First-principles data

Formula, Space group, Method, Remark, Calculated band gap [eV], measured
hexagonal Zn3Ga7Ge3N13, "P63, no. 173", HSE06, -, 2.69, -
Mg2GaSbO6, R3, HSE06, -, 4.52, -
orthorhombic CsIn2GaTh3Te3, "Immm, no. 71", HSE06, -, 0.00, -
CePrF6, P321, HSE06, 4f levels left out, 4.80, -
CeTbSe3, R3c, HSE06, 4f levels left out, 2.99, -
Rb2CdSnTe4, I-42m, HSE06, -, 1.51, -
orthorhombic SrPdSn2O6, "Cmmm, no. 65", HSE06, -, 1.92, -
monoclinic LiBeAl3Si33C36, "Cm, no. 8", HSE06, -, 2.99, -
tetragonal Sr4As2O, "P4/nmm, no. 129", G0W0 with spin-orbit coupling, -, 1.87, -
tetragonal BaWS4, "I41/acd, no. 142", DD-RSH-CAM with spin-orbit coupling, -, 3.76, -
trigonal Bi2MgO6 (magnesium bismuthate), "P-31m, no. 162", DD-RSH-CAM with spin-orbit coupling, -, 2.90, "Bi2MgO6 (P42/mnm): band gap 1.8 eV (approximate, n-type conducting)"
tetragonal Cs2KYH6, "P4/mmm, no. 123", HSE06, -, 1.17, -